Formula, Case, Functional, Remark, Result
hydroxylated (001) surface of anatase TiO2 with 4.7 terminal OH groups per nm², "surface Ti atom (bonded to 6 O; 1.5 Å below the adsorbate-free surface's top heavy atom; Ti-O 1.83 to 2.18 Å) beside intact adsorbed ZrCl4, surface concentration Γ = 0.78 nm⁻²", r²SCAN ΔSCF on r²SCAN+rVV10 geometries, "its lab check passed, but had no case like this; the real surface's full reconstruction is left out; less sure for a transition metal in a compound", initial-state part of the Ti 2p3/2 shift (relative to the substrate's own line) -0.01 eV
SiH2(NHtBu)2 adsorbed on bare β-Si3N4(0001), "adsorbed as the whole molecule, 0.67 per square nanometre", r²SCAN+rVV10, "partly dissociated, with a bond stretched by over 18%; the surface is metastable, as it has a lower form; at best metastable, as a reacted form is lower in r2SCAN+rVV10", net Bader charge on the adsorbate -0.01 e; vacuum level shift on adsorption -1.06 eV